Calculated properties

## LiNbO3-type magnesium metasilicate
GW (G0W0@PBEsol) results
theoretical bandgap energy: 7.74 eV
experiment: MgSiO3 (enstatite, Pbca): band gap = 8.8 eV (300 K, normal-incidence specular reflectance)

## ZrSiO4 (zirconium silicate) [#119]
HSE06 results
theoretical bandgap energy: 4.93 eV
experiment: ZrSiO4 (body-centred tetragonal, I41/amd): band gap = 6.5 eV (approximate)

## SbFeO3 [R3c], no spin
LAK results
theoretical bandgap energy: 0.00 eV

## ordered W0.25Mo0.75O2 [#25]
HSE06@PBE results
theoretical bandgap energy: 1.28 eV